Within r2SCAN+rVV10, the removal of one surface atom as TiF4(g) on OH-covered anatase TiO2(001) with 4.7 nm⁻² on-top OH, after one-for-one F-for-OH exchange of 4.7 OH nm⁻² (periodic surface cell, 1.28 nm² in area) (remark: not checked against measurements; an upper bound) is found to have a removal energy of the most easily removed site found, with surface species providing any ligands of 6.27 eV.

The removal of one surface atom as SiF4(g) on Si0.5Ge0.5(100)-(2×1) with one Cl per dimer atom, after substituting F for 4.9 Cl per nm² (periodic surface cell, 1.23 nm² in area) was studied in rev-vdW-DF2//r2SCAN+rVV10 (remark: not checked against measurements; a rebuilt layer, which a real surface needn't reach; an upper bound; one random arrangement of the alloy), where its removal energy of the most easily removed site found, with surface species providing any ligands equals 1.36 eV.

Within r2SCAN+rVV10, the removal of one surface atom as PtBr2(g) on initially bare Pt(111), after adsorbing 3.7 Br per nm² (0.80 nm² cell) (remark: not checked against measurements; an upper bound; r2SCAN+rVV10's magnetism here may be an artefact) is found to have a removal energy of the most easily removed site found, with surface species providing any ligands of 5.87 eV.

Within r2SCAN+rVV10, the removal of one surface atom as TaCl(g) on initially bare cubic TaN(100), after adsorbing 1.3 Cl per nm² (0.77 nm² cell) (remark: not checked against measurements; an upper bound; the starting surface has a lower form) is found to have a removal energy of the most easily removed site found, with surface species providing any ligands of 8.76 eV.

The removal of one surface atom as Cu(g) on F-adsorbed Cu(111) (θ = 4.6 F/nm², initially adsorbate-free surface) (periodic surface cell, 0.66 nm² in area) was studied in r2SCAN+rVV10 (remark: not checked against measurements; an upper bound), where its removal energy of the most easily removed site found, with surface species providing any ligands equals 4.61 eV.

The removal of one surface atom as AlF(g) on F-adsorbed Al(111) (θ = 21.8 F/nm², initially adsorbate-free surface) (periodic surface cell, 0.83 nm² in area) was studied in RPBE//r2SCAN+rVV10 (remark: not checked against measurements; a rebuilt layer, which a real surface needn't reach; an upper bound), where its removal energy of the most easily removed site found, with surface species providing any ligands equals 2.46 eV.

Within HSE06//r2SCAN+rVV10, the removal of one surface atom as H2O(g) on initially bare amorphous HfO2 surface at an adsorbed HF coverage of 5.0 nm⁻² (periodic surface cell, 1.20 nm² in area) (remark: not checked against measurements; a rebuilt layer, which a real surface needn't reach; an upper bound; one patch of a glass that a learned potential made) is found to have a removal energy of the most easily removed site found, with surface species providing any ligands of 1.40 eV.

Within HSE06//r2SCAN+rVV10, the removal of one surface atom as SiBr(g) on initially clean Si(100)-p(2×2) with buckled dimers after adsorption of 6.8 Br atoms per nm² (periodic surface cell, 1.18 nm² in area) (remark: not checked against measurements; an upper bound) is found to have a removal energy of the most easily removed site found, with surface species providing any ligands of 5.89 eV.

Within HSE06//r2SCAN+rVV10, the removal of one surface atom as ZnBr2(g) on initially bare amorphous InGaZnO4 surface at an adsorbed HBr coverage of 6.0 nm⁻² (periodic surface cell, 1.16 nm² in area) (remark: not checked against measurements; a rebuilt layer, which a real surface needn't reach; an upper bound; one patch of a glass that a learned potential made) is found to have a removal energy of the most easily removed site found, with surface species providing any ligands of 1.32 eV.

Within r2SCAN+rVV10, the removal of one surface atom as AlF3(g) on initially bare amorphous Al2O3, after replacing 7.2 O per nm² by 2 F each (1.11 nm² cell) (remark: not checked against measurements; a rebuilt layer, which a real surface needn't reach; an upper bound; one patch of a glass that a learned potential made; the slab may be too thin) is found to have a removal energy of the most easily removed site found, with surface species providing any ligands of 5.47 eV.

Within r2SCAN+rVV10, the removal of one surface atom as CoF3(g) on initially bare CoSi2(111), ending in a Si-Co-Si trilayer, after adsorbing 3.6 F per nm² (periodic surface cell, 1.10 nm² in area) (remark: not checked against measurements; an upper bound) is found to have a removal energy of the most easily removed site found, with surface species providing any ligands of 7.28 eV.

Within RPBE//r2SCAN+rVV10, the removal of one surface atom as InF3(g) on InP(110) surface carrying 12.2 adsorbed fluorine atoms per nm², with no adsorbates beforehand (periodic surface cell, 1.47 nm² in area) (remark: not checked against measurements; a rebuilt layer, which a real surface needn't reach; an upper bound) is found to have a removal energy of the most easily removed site found, with surface species providing any ligands of 2.90 eV.

The removal of one surface atom as ZrF4(g) on fluorinated m-ZrO2(001), 7.5 bridging F nm⁻², after an uptake of 0.9 HF nm⁻² (periodic surface cell, 1.07 nm² in area) was studied in r2SCAN+rVV10 (remark: not checked against measurements; an upper bound), where its removal energy of the most easily removed site found, with surface species providing any ligands equals 5.22 eV.

The removal of one surface atom as NH3(g) on AlN(10-10), with one F on each top Al and one H on each top N, after adsorbing 1.1 HF per nm² (periodic surface cell, 0.93 nm² in area) was studied in HSE06//r2SCAN+rVV10 (remark: not checked against measurements; an upper bound), where its removal energy of the most easily removed site found, with surface species providing any ligands equals 2.28 eV.

Within r2SCAN+rVV10, the removal of one surface atom as GeCl2(g) on initially bare Ge(100), with buckled dimers (p(2×2)), after adsorbing 6.3 Cl per nm² (1.28 nm² cell) (remark: not checked against measurements; an upper bound) is found to have a removal energy of the most easily removed site found, with surface species providing any ligands of 3.69 eV.

Within HSE06//r2SCAN+rVV10, the removal of one surface atom as GaF(g) on initially bare GaAs(110), after adsorbing 8.9 HF per nm² (1.35 nm² cell) (remark: not checked against measurements; an upper bound) is found to have a removal energy of the most easily removed site found, with surface species providing any ligands of 2.81 eV.

The removal of one surface atom as NH3(g) on restructured a-Si3N4 with NH2 and NH groups after adsorption of 3.4 HCl molecules per nm² (periodic surface cell, 1.16 nm² in area) was studied in r2SCAN+rVV10 (remark: not checked against measurements; a rebuilt layer, which a real surface needn't reach; an upper bound; one patch of a glass that a learned potential made), where its removal energy of the most easily removed site found, with surface species providing any ligands equals 0.90 eV.